DFT results

crystal, space group, system, method, remark, average DOS within approximately ±0.2 eV of the Fermi level [states/eV per atom]
TaW3Ag, Cm, +1% uniaxial strain along [001], DFT-PBE, "doubtful: the average over energy may be far from the value at the Fermi level itself, and can even change the other way", 0.649